According to HSE06, Fe on La's site in hexagonal La2O3 (space group P-3m1) (net spin 5 μB at charge 0 and 4 μB at charge -1) (remark: one vibration describes it poorly; such values missed their lab check) has a Huang-Rhys parameter for charge state 0, from the relaxed geometry of charge state -1 of 34, an accepting-mode phonon energy ħΩ for charge state 0, along the 0/-1 configuration coordinate of 52 meV, a Huang-Rhys parameter for charge state -1, from the relaxed geometry of charge state 0 of 48 and an accepting-mode phonon energy ħΩ for charge state -1, along the 0/-1 configuration coordinate of 23 meV.

According to PBEsol, the band of the umbrella of CH3 bonded to Al (2 modes per cell) at the reacting site after the step O-H* + AlMe3 → O-AlMe2* + CH4 on amorphous InGaZnO4 with 6.9 OH per nm² (1.2 nm² cell) (remark: not checked against measurements; one small patch, and a learned potential made the glass; the product may have lower forms) has an infrared band strength per cell for out-of-plane polarisation of 8.5 km/mol.

At the r²SCAN on HSE06 geometries level, the Y_Sn defect in rutile tin dioxide (charge +1, spin 1, about C2v symmetry, nucleus: O with 2 Sn at 2.16 Å and 1 Y at 2.40 Å, with the most spin, mean of 2 alike) shows an e²qQ/h for ¹⁷O of -10.8 MHz and a Voronoi atomic spin population ρ of 0.741 electrons.

According to HSE06, the Si_Al–O_N pair in w-aluminum nitride (charge -1, spin 1/2, about Cs symmetry, nucleus: Al with 4 N at 1.87 to 1.91 Å, 5.13 Å from the atom with the most spin, mean of 2 alike) (remark: the isotropic part lacks core polarization) has a principal ²⁷Al hyperfine coupling of smallest magnitude of 18.6 MHz, a ²⁷Al principal hyperfine constant Aii (middle in magnitude) of 18.7 MHz and a ²⁷Al principal hyperfine constant Aii (largest in magnitude) of 21.3 MHz.

According to CCSD(T)//ωB97X-D3(BJ), the gas-phase proton-transfer reaction SiH(CH3)3 + CH3SH → SiH(CH3)2(SCH3) + CH4 has an enthalpy change from reactants to products at 298 K of -63.0 kJ/mol.

At the optB88-vdW//rev-vdW-DF2 level, the reaction Al(N(CH3)2)2(hfac)* → Al(N(CH3)2)2* + hfac* on Al/Cu-terminated η2-CuAl(001) (axes b < c < a) (hfac: hexafluoroacetylacetonate) (remark: the same calculation in rev-vdW-DF2 missed its lab check; the barrier may be too low, as DFT didn't follow the whole path) shows a forward barrier Ea,fwd, referenced to the adsorbed reactant of 0.84 eV and an ETS relative to the gas-phase reactant of -3.27 eV.

At the LAK ΔSCF on r²SCAN geometries level, an O atom (neighbours Zn at 1.92 Å (which has 4 O), Zn at 1.92 Å (4 O), Zn at 2.01 Å (4 O), Zn at 2.20 Å (4 O)) in amorphous In-Zn-O with In:Zn = 1:2 (defect-free, melt-quenched sample 3) (remark: not checked against measurements; a learned potential made the glass) shows an O 1s core-level binding energy shift relative to the O average in the defect-free film of 0.27 eV.

According to rev-vdW-DF2, Pd in place of one Si atom in the top plane of the Si-terminated TaSi2(10-12) surface has a perpendicular height of palladium measured from the outermost atoms of the clean surface of 0.25 Å, a Pd displacement from the ideal lattice site of 0.27 Å, a nearest Pd–Si separation of 2.68 Å, a nearest Pd–Ta separation of 2.71 Å, a net Bader charge of Pd of -0.58 e and a maximum relaxation distance of any host atom of 0.08 Å.

According to PBEsol ΔSCF on r²SCAN+rVV10 geometries, an O atom (in C10H14IrO4; bonded to C and Ir, and to Hf of the surface) of the adsorbed product of the step O-H* + Ir(acac)3 → O-Ir(acac)2* + Hacac on hydroxylated monoclinic HfO2(-111), with 2.3 terminal OH and 2.3 bridging OH per nm² (coverage 0.76 per nm²) (remark: its lab check passed, but had no case like this; the product may have lower forms) has an O 1s binding energy (referenced to the vacuum level of the adsorbate-free surface, calibrated to one measured line) of 537.77 eV and an O 1s chemical shift referenced to the substrate's own O 1s line of 2.43 eV.

At the r²SCAN+rVV10 level, the etch step *Zr + *OH + HCl(g) + H2O(g) → *Zr-Cl + H2O(g) + H2O(g) (HCl turning OH into H2O, with H2O as the proton's relay) on hydroxylated monoclinic ZrO2(-111) with terminal OH at 2.3, bridging OH at 2.3 and H2O at 2.3 per nm² (A_cell = 1.33 nm²) shows a ZPE contribution to E_coads of both molecules before reaction of 0.16 eV and a change in zero-point energy from isolated reactants to isolated products of 0.03 eV.

At the r2SCAN level, the F_i–Ca_Ga pair in wurtzite gallium nitride (in the q = -2 charge state) (remark: such values missed their lab check, which had only other elements) shows an initial-state chemical shift of the Ga 2p binding energy with respect to the defect-free host, averaged over 2 atoms located 2.5 Å from the center of the defect of -1.15 eV, an initial-state chemical shift of the Ga 2p binding energy with respect to the defect-free host, averaged over 2 atoms located 2.8 Å from the center of the defect of -0.85 eV, an initial-state ΔBE(Ga 2p) vs. defect-free crystal (single atom at r = 3.6 Å from defect center) of -0.66 eV and an initial-state ΔBE(Ga 2p) vs. defect-free crystal (single atom at r = 4.1 Å from defect center) of -0.72 eV.

At the LC-ωPBE-D3(BJ)/SMD//B3LYP-D4 with no outer waters level, C3H4N2 binding to [Ir(H2O)6]³⁺ in water (giving [Ir(C3H4N2)(H2O)5]³⁺ + H2O) (ligand, in any protonation state: pyrazole) (remark: the same calculation in ωB97M-V/SMD missed its lab check; the method's mean absolute error on like measurements is 10.4 log units) shows a base-10 logarithm of the binding constant K at 25 °C of 13.2.

At the PBEsol on rescaled r²SCAN geometries level, an unsupported (112) film with a thickness of 2.97 nm, made of titanium trialuminide (space group I4/mmm) (D0_22 structure, 13 atomic layers thick) (remark: functionals differ widely on its moments) shows a Fermi-level DOS per atom of 0.507 states/(eV atom).

According to HSE06 on r²SCAN geometries, AlN (P63mc) with C on 6.25% of the Al sites (3.0×10²¹ cm⁻³) (periodic array of neutral dopants, at the undoped r2SCAN lattice, site symmetry m, no spin-orbit coupling) (remark: not checked against measurements) has an energy shift upon doping of the lowest majority-spin level of the split conduction band minimum of -0.301 eV, a lowest majority-spin CBM sublevel spectral weight of 68 %, a 2nd-lowest majority-spin CBM sublevel shift (doped minus undoped) of 0.786 eV and a SW of the second-lowest conduction-band-edge sublevel, majority spin of 10 %.

According to PBEsol, Sb diffusion in bulk hcp Ru (remark: the same calculation in r2SCAN missed its lab check) has a sum of migration energy and any defect formation energy of 5.01 eV.

According to harmonic transition-state theory on RPBE//rev-vdW-DF2, the reaction N2H4* → 2 NH2* on Rh(111) precovered with 2.5 Me-amd per nm² (1.57 nm² cell, Me-amd: N,N'-dimethylacetamidinate) has a decadic logarithm of the forward rate coefficient in s⁻¹ at 200 °C of 4.9, a decadic logarithm of the forward rate coefficient in s⁻¹ at 300 °C of 6.2, a decadic logarithm of the forward rate coefficient in s⁻¹ at 400 °C of 7.2 and a log10 of the reverse rate coefficient in s⁻¹ per surface site at 300 °C, for unit coverages of the reacting species of -5.0.

According to r²SCAN on PBEsol geometries, randomly distributed substitutional Mo on W sites in tungsten (space group Im-3m) (N_defects/N_sites = 12.0/100) has a Fermi-level DOS per atom of 0.42 states/(eV atom).

According to r²SCAN+rVV10, a top Sc atom (originally bonded to 6 F) carrying 2 NH3 on sixfold-coordinated site on ScF3(100) (1.62 nm² slab cell) (remark: a state may be metastable) has a Bader net atomic charge (NAC) of Sc of 2.23 e, a total ligand charge from Bader analysis of 0.19 e, an outward displacement of the Sc atom of -0.23 Å, a shortest bond length between the Sc atom and the surface of 1.99 Å and a remaining back-bond count of the Sc atom to the surface of 5.

According to PBEsol on rescaled r²SCAN geometries, the B_i defect in Ta4N5 (space group I4/m) (preferred site, B with 3 N nearest neighbors, B2H6 as B source and H2 as by-product) (remark: not checked against measurements) has a dissolution energy neglecting zero-point vibrations of 2.85 eV and a solution energy with zero-point vibrational energy (ZPVE) evaluated at the r2SCAN level of 2.56 eV.

At the rev-vdW-DF2//r²SCAN+rVV10 level, the reaction Si-H* + ZrI4 → Si-ZrI3* + HI (ligand exchange on a hydrogen-ended surface) on H-terminated Si(100)-(2×1) with one H per dimer atom (A_cell = 1.18 nm²) (remark: not checked against measurements) shows an E(pre-reaction complex) − E(surface) − E(gas-phase reactant) of -0.52 eV, an E_rxn (non-interacting reactants to non-interacting products) of 1.12 eV, a ΔE (separated reactants → adsorbed products, before desorption) of 0.97 eV and a desorption energy E_des of the gaseous product of 0.15 eV.

At the r²SCAN-D4//ωB97X-D3(BJ) level, the gas-phase abstraction TiCpCl3 + SiCl3 → TiCpCl2 + SiCl4 (remark: the same calculation in ωB97M-V missed its lab check on transition metals' reaction enthalpies) shows an enthalpy change from reactants to products at 298 K of -71.5 kJ/mol.

According to r²SCAN+rVV10, a single Cu adatom on one pseudomorphic layer of Ru grown on Pt(111) (remark: not checked against measurements; the program warned about an electronic state; the slab's magnetism may be an artefact; the added element's arrangement is assumed) has an activation energy for adatom hopping along the easiest direction of 0.180 eV.

According to binary-encounter-Bethe (BEB) theory on G0W0 levels//ωB97X-D3(BJ), gaseous IrCl3Br (name: bromotrichloroiridium) (remark: not checked against measurements; a ground state's spin is unsure) has a Maxwellian electron-impact ionization rate coefficient at Te = 2 eV of 4.7e-16 m³/s, a Maxwellian electron-impact ionization rate coefficient at Te = 3 eV of 4.2e-15 m³/s, a Maxwellian electron-impact ionization rate coefficient at Te = 5 eV of 2.9e-14 m³/s and a Maxwellian electron-impact ionization rate coefficient at Te = 10 eV of 1.5e-13 m³/s.

According to DD-PBE0 + transition-state theory with r²SCAN prefactors, interstitial H in amorphous Ga-Zn oxide (Ga:Zn = 1:2) (156-atom sample no. 5) (remark: a learned potential made the glass; the activation energy is too high, to judge by measurements) has a common logarithm of the defect's diffusion coefficient in cm² s⁻¹, charge state +1, 100 °C of -19.6, a common logarithm of the defect's diffusion coefficient in cm² s⁻¹, charge state +1, 200 °C of -15.8, a common logarithm of the defect's diffusion coefficient in cm² s⁻¹, charge state +1, 300 °C of -13.4 and a common logarithm of the defect's diffusion coefficient in cm² s⁻¹, charge state +1, 400 °C of -11.7.

At the RPBE//rev-vdW-DF2 level, the reaction N2H4* → 2 NH2* on Mo(321) precovered with 2.4 (Cp) per nm² (1.67 nm² cell) (remark: the layer has a lower arrangement that the search missed) shows a forward barrier Ea,fwd, referenced to the adsorbed reactant of 0.41 eV.

According to ωB97X-D3(BJ), the gas-phase abstraction Sc(Me-amd)3 + H → Sc(CH3NC(CH2)NCH3)(Me-amd)2 + H2 (Me-amd: N,N'-dimethylacetamidinate) has a Hirshfeld partial charge on the Sc atom of the first product of 0.52 e, an interatomic distance for the second product's new H-H bond of 0.76 Å and a H–H Mayer bond order (newly formed bond, second product) of 1.00.

According to r2SCAN, an O atom (neighbours Zn at 1.96 Å (which has 4 O), Zn at 1.96 Å (4 O), Zn at 1.98 Å (4 O), In at 2.14 Å (6 O); 2.92 Å from the defect) at an O vacancy holding one H (charge -1; as H on metal; the missing O was bonded to 2 In and 2 Zn; nearest metals Zn at 1.7 Å, Zn at 1.9 Å, In at 2.4 Å, Zn at 2.5 Å and Ga at 3.2 Å) in amorphous oxide with a metal composition of In:Ga:Zn = 3:1:1 (remark: not checked against measurements; a learned potential made the glass; it may ionize in a larger cell; metals trap two of the electrons, and in HSE06 such forms are almost never as stable as charge +1; includes a lasting rearrangement of the glass; without the cell's charged background, about 0.2 eV higher per unit of positive charge; with the core hole its sign may differ) has an initial-state O 1s core-level shift (CLS) from the mean O binding energy in the defect-free film of 0.46 eV and an O 1s binding energy shift without final-state effects, relative to the same atom in the absence of the defect of 0.57 eV.

At the r²SCAN+rVV10 on rescaled rev-vdW-DF2 geometries level, inward diffusion of C at the TiN(100) surface (1.4 C atoms/nm², from its most stable site on the surface to that up to 2.15 Å deep) (remark: not checked against measurements; run without spin, though it may be magnetic) shows an energy barrier for the entire pathway, neglecting zero-point vibrational energy of 0.57 eV.

At the DD-r²SCAN level, the Bi_Y defect in cubic yttrium oxide (space group Ia-3) (Y site in a shell of 6 O, mean radius 2.28 Å, charge states -3 and -4 with net moments of 1 μB and 0 μB respectively) (remark: one charge is never the lowest (negative U); it has rearranged away from the named sites; the same atoms are lower as another defect; such values missed their lab check) shows a Franck-Condon photoionization energy for electron release from charge -4 of 1.92 eV.

According to r²SCAN+rVV10, the reaction F(g) → F(surface) on initially unpassivated niobium (110) surface with fluorine adsorbed to an areal density of 4.3 atoms/nm² (0.92 nm² slab cell) (remark: this method missed its lab check) has an avg. reaction energy, zero to current coverage of -6.00 eV.

According to r2SCAN, an N dangling bond (backed by three Ga) with S in place of the N near the interface of Si3N4 on the polar faces of GaN (1.0 Å into the GaN from interface 2, the N face, (000-1), of GaN against Si3N4) (remark: one site in one model; shallow levels aren't counted; the carrier is trapped on other atoms nearby) has a stable charge state at the VBM of GaN of 2 e and a stable defect charge state at EF = EC of GaN of 0.00 e.

According to transition-state theory on rev-vdW-DF2//r²SCAN+rVV10, the etch step (*N)Si(OH)3 + H2O(g) → *NH + Si(OH)4(g) (H2O breaking the last Si-N back bond; once the site has reacted with 2 H2O) on a-Si3N4 with 4.3 NH2/nm² and 4.3 NH/nm² (Si site with initial Si-O bond lengths of 1.62, 1.64 and 1.64 Å and Si-N of 1.75 Å, cleavage of the 1.75 Å bond, 1.16 nm² surface cell) (remark: r2SCAN+rVV10 missed its lab check on barriers; its edge-sharing tetrahedra may be unusually reactive; one patch of a glass that a learned potential made; one site of one small amorphous model; the surface is metastable, as it has a lower form) has a log10 of the rate constant in s⁻¹ for reaction from the adsorbed state at 25 °C of -13.6, a log10 of the rate constant in s⁻¹ for reaction from the adsorbed state at 250 °C of -2.6 and a log10 of the rate constant in s⁻¹ for reaction from the adsorbed state at 600 °C of 3.3.